According to LAK, monoclinic Ta3SnC4 [Pm] has an electronic DOS in a window of about ±0.2 eV centered on the Fermi energy of 0.397 states/eV per atom.
At the rVV10 level, cubic Pt7In [Fm-3m] (remark: doubtful) shows an electronic DOS in a window of about ±0.2 eV centered on the Fermi energy of 1.122 states/eV per atom.
At the PBEsol level, rhombohedral In5AsSb4 [R3m] (+4.5% equibiaxial strain in (0001)) shows an electronic DOS in a window of about ±0.2 eV centered on the Fermi energy of 0.092 states/eV per atom, an E_strain of 34.66 meV atom⁻¹ and a mean in-plane stress (negative in compression) of 3.447 GPa.
At the PBEsol level, Cu2Ni3Sn2 [Cm] shows an electronic DOS in a window of about ±0.2 eV centered on the Fermi energy of 0.637 states/eV per atom.
At the r2SCAN level, monoclinic HfNbSiGe [P2_1/m] shows an electronic DOS in a window of about ±0.2 eV centered on the Fermi energy of 0.394 states/eV per atom.
According to MGGAC, tetragonal Ti5RuFe4 [P4/mmm] has an electronic DOS in a window of about ±0.2 eV centered on the Fermi energy of 0.178 states/eV per atom.
According to OFR2, tetragonal TaAu5 [P4/mmm] (-0.75% uniaxial deformation along [100]) has an electronic DOS in a window of about ±0.2 eV centered on the Fermi energy of 0.451 states/eV per atom, an E_strain of 0.357 meV atom⁻¹ and an axial stress under uniaxial loading (tensile positive) of -0.676 GPa.
According to MS-PBEl, hexagonal Zr2ZnC [P6_3/mmc] has an electronic DOS in a window of about ±0.2 eV centered on the Fermi energy of 0.729 states/eV per atom.